Calculated properties

According to r2SCAN with HSE06 band edges, Ge(P) in ordered In₀.₅Al₀.₅P (P-4m2) (chemical potentials referenced to the elemental phases) (remark: not checked against measurements) has an E_form (EF at midgap) of 1.71 eV and a favored charge state for the Fermi level at the gap center of -1 e.